Computed values

According to PBE, rhombohedral YCeCSe in R3m, No. 160 has a magnetic moment of 0.14 μB per atom.
According to r2SCAN+rVV10, trigonal cesium platinum telluride (Cs₂PtTe) in P3̄m1, No. 164 has a formation energy of -0.66 eV per atom.
According to r2SCAN+rVV10, triclinic Si₂N₂H₃Cl₁₃ in P1, No. 1 has a density of 1.94 g/cm³, an energy above competing phases of 193 meV/atom and a cohesive energy of 2.94 eV/atom.
At the r2SCAN level, Ra5SbSe4 in C2/m shows a density of 6.34 g/cm³, an energy above competing phases of 36 meV/atom, a cohesive energy of 3.98 eV/atom and a states at Fermi level of 0.00 per eV per atom.
At the r2SCAN level, hexagonal sodium niobium oxide (NaNbO₂) in P6̄m2, No. 187 shows a formation energy of -2.40 eV per atom.
At the r2SCAN+rVV10 with independent particles and HSE06's gap, where absorption reaches 1 per μm level, GeSeS in Pmm2 (gap: HSE06, wavelength: 589, thickness: 500) shows a photon energy at which absorption reaches 1 per μm of 1.83 eV.
According to HSE06, orthorhombic WZnTeO₆ in P2₁2₁2, No. 18 has a computed least direct gap of 4.79 eV.
According to r2SCAN, orthorhombic La₁₂Ru₂Cu₂Ag₃ intermetallic in Immm, No. 71 has a magnetic moment of 0.00 μB per atom.